compound  symmetry  functional  result
Ni3CuBe2  P4/mmm  r2SCAN  product of resistivity and electron mean free path along the least favourable axis 11.0 ×10⁻¹⁶ Ω m²
Ti3SbN  Cmcm  r2SCAN  product of resistivity and electron mean free path along the least favourable axis 35.6 ×10⁻¹⁶ Ω m²
Sr4Ag2Au5  P2/m  r2SCAN  product of resistivity and electron mean free path along the least favourable axis 27.4 ×10⁻¹⁶ Ω m²
SrPd2As2  P4/nmm  r2SCAN  product of resistivity and electron mean free path along the least favourable axis 53.3 ×10⁻¹⁶ Ω m²
BiInS2  P2  r2SCAN+rVV10  product of resistivity and electron mean free path along the least favourable axis 909 ×10⁻¹⁶ Ω m²
CoRh6Pt5  Immm  r2SCAN  product of resistivity and electron mean free path along the least favourable axis 7.42 ×10⁻¹⁶ Ω m²; current spin polarization -15 %
HfNi5Sb  P4/mmm  r2SCAN  product of resistivity and electron mean free path along the least favourable axis 35.9 ×10⁻¹⁶ Ω m²
Zr4SiTe2  I4/mcm  r2SCAN  product of resistivity and electron mean free path along the least favourable axis 52.7 ×10⁻¹⁶ Ω m²